Simulation summary

According to r2SCAN + Boltzmann transport with a constant mean free path, rock-salt TiN (Fm-3m) (r2SCAN structure) (remark: not checked against measurements) has a three-axis-averaged transverse orbital Δρ/ρ(0) at Bℓ = 100 T nm (ℓ the mean free path) of 0.24 %, a three-axis-averaged transverse orbital Δρ/ρ(0) at Bℓ = 1000 T nm (ℓ the mean free path) of 7.8 %, an orbital LMR at B × MFP = 100 T nm (mean of three axes) of 0.099 % and an orbital LMR at B × MFP = 1000 T nm (mean of three axes) of 2.0 %. According to PBEsol (partly with r2SCAN force constants) + T-matrix and Boltzmann transport, an iron atom occupying a boron lattice site (Fe_B) in cubic boron nitride (neutral, 5 unpaired electrons, 1e20 defects/cm³) (remark: the same calculation in r2SCAN missed its lab check; leaves out scattering by the defect's spin or reorientation) has an average phonon-defect scattering rate at 3 THz due to the mass difference only of 0.36 ns⁻¹, an average phonon-defect scattering rate at 4 THz due to the mass difference only of 1.4 ns⁻¹, an average phonon-defect scattering rate at 6 THz due to the mass difference only of 13 ns⁻¹, an average phonon-defect scattering rate at 8 THz due to the mass difference only of 130 ns⁻¹, an average phonon-defect scattering rate at 12 THz due to the mass difference only of 140 ns⁻¹ and an average phonon-defect scattering rate at 16 THz due to the mass difference only of 71 ns⁻¹. According to r2SCAN with half a core hole, an O atom (neighbours Ga at 1.78 Å (which has 4 O), Zn at 2.03 Å (4 O), In at 2.07 Å (4 O)) in InGaZnO4 (amorphous, low density, 4.75 g/cm³) (defect-free, quenched sample 3, 1 eV broadening, energy scale calibrated to ZnO's measured peak) (remark: not checked against measurements; a learned potential made the glass) has a X-ray absorption cross-section σ at O K-edge peak 1 of 4 of 0.64 Mb, a σ_abs at O K-edge peak 2 of 4 of 1.18 Mb, an O K-edge XAS peak height (absolute cross section, 3rd of 4 peaks) of 1.15 Mb and a σ_abs at the 4th of 4 O K-edge maxima of 0.61 Mb. At the RPBE//rev-vdW-DF2 level, decomposition of surface-bound SiCl2F to SiCl2* and F* on Ru/Si-terminated CsCl-type RuSi (110) shows an energy barrier for the surface reaction from the adsorbed initial state of 1.11 eV.